DFT-r2SCAN predicts that the (01-12) surface of BaLa2GeSe2 [P-3m1] has an ionization energy of 3.2 eV. PBE0 predicts that rubidium perrhenate [F-43m] has a formation energy of -1.8 eV/atom. In the lab, RbReO4 (I41/a) shows a formation enthalpy of -256.9 kcal/mol, or -1.857 eV/atom (298 K). r²SCAN+rVV10 gives In3O4 [R-3m] a net magnetic moment of 0.0 μB/atom. Meep, on PBEsol gives titanium tantalum boride (TiTaB2) [Pmc21] (gap: HSE06) a mask's difference in best focus between two pitches of 5.9 nm and a contrast of the mask's dense lines of 95.8 %. r²SCAN+U predicts that manganese titanium oxide (Mn2TiO6) [P42/mnm] has a mean linear thermal expansion at 300 K in the full quasi-harmonic approximation by r2SCAN+U of 5.2 10⁻⁶/K, a share of the positive part of the expansion at 300 K that modes with a negative Grüneisen parameter cancel, by r2SCAN+U of 3 % and a ratio of the lattice thermal conductivity to the linear expansion at 300 K in r2SCAN+U of 4.99 MW/m. DFT-r2SCAN gives IrSi [P213] a shear modulus of 95 GPa and a Young's modulus of 255 GPa. r²SCAN+rVV10 gives hafnium oxysulfide [R3m] a volume of 16 Å³/atom. DFT-r2SCAN gives HfGeS4 [C2/m] a formation energy of -1.0 eV/atom.